Relaxed structures from a DFT study of the reaction CoCl2* → CoCl* + Cl* on Al/Co-terminated CoAl(110) precovered with 6.6 H per nm²

They can include metastable forms and reference structures, such as a clean host or a free molecule. Learned potentials proposed many of the starting structures, and made any amorphous part.

A slab (Al32Co32H6), relaxed in rev-vdW-DF2 with the first 32 atoms held:
70
Lattice="9.8332 0 0 -3.2777 9.2708 0 0 0 22.5" pbc="T T F"
Al 0 0 6
Co 2.458 0 6
Al 4.917 0 6
Co 7.375 0 6
Co -0.819 2.318 6
Al 1.639 2.318 6
Co 4.097 2.318 6
Al 6.555 2.318 6
Al -1.639 4.635 6
Co 0.819 4.635 6
Al 3.278 4.635 6
Co 5.736 4.635 6
Co -2.458 6.953 6
Al 0 6.953 6
Co 2.458 6.953 6
Al 4.917 6.953 6
Co 0.819 1.159 8.007
Al 3.278 1.159 8.007
Co 5.736 1.159 8.007
Al 8.194 1.159 8.007
Al 0 3.477 8.007
Co 2.458 3.477 8.007
Al 4.917 3.477 8.007
Co 7.375 3.477 8.007
Co -0.819 5.794 8.007
Al 1.639 5.794 8.007
Co 4.097 5.794 8.007
Al 6.555 5.794 8.007
Al -1.639 8.112 8.007
Co 0.819 8.112 8.007
Al 3.278 8.112 8.007
Co 5.736 8.112 8.007
Al 4.909 0.005 10.012
Co 7.366 0 10.009
Al 1.643 2.324 10.019
Co 4.106 2.318 10.008
Al 6.564 2.312 10.011
Co 9.01 2.321 10.012
Al -1.631 4.629 10.011
Co 0.817 4.644 10.009
Al 3.281 4.641 9.995
Co 5.742 4.631 10.011
Co -2.455 6.945 10.008
Al 4.913 6.948 9.996
Al -0.007 6.959 10.012
Co 2.453 6.957 10.012
Co -0.816 9.268 10.01
Al 6.551 9.265 10.019
Co 0.819 1.159 11.945
Co 5.735 1.16 12.01
Co 2.502 3.542 11.967
Co 7.393 3.464 12.014
Co -0.821 5.795 12.01
Co 4.095 5.796 12.001
Co 5.689 8.05 11.967
Co 0.797 8.128 12.014
Al 8.23 1.118 12.123
Al 3.241 1.201 12.12
Al 0.05 3.457 12.123
Al 4.929 3.476 12.069
Al 1.635 5.807 12.079
Al 6.559 5.783 12.069
Al -1.691 8.133 12.12
Al 3.264 8.111 12.079
H 6.465 2.381 12.974
H 3.392 4.586 12.973
H 8.104 4.7 12.974
H 0.077 6.897 12.973
H 4.996 6.866 12.973
H 1.712 9.221 12.974
